Simulation summary

compound	symmetry	method	result
GeAs	R3m	r²SCAN+D4	volume per atom 24.4 Å³/atom
WMnB	P4/m	r²SCAN with spin-orbit coupling, self-consistent	MAE per unit volume K in r2SCAN with self-consistent spin-orbit coupling 3.91 MJ/m³; self-consistent r2SCAN magnetic anisotropy energy per magnetic atom 0.812 meV